Simulation summary

Calculations on TiNbWAl (P4mm, #99) (at a pressure of 2.5 GPa) with HSE06 hybrid DFT (remark: without LO-TO splitting) yield a highest phonon wavenumber at q = 0 (without LO–TO splitting) of 322 1/cm.